Computed values

crystal & space group & case & theory & E$_{f}$ [eV] \\
\hline
Fe$_{7}$Rh & Im$\bar{3}$m & neutral iron monovacancy (next to 8 Fe), in the rhodium-rich limit, using a cell of 32 atoms & DFT (PBEsol) & 2.35 \\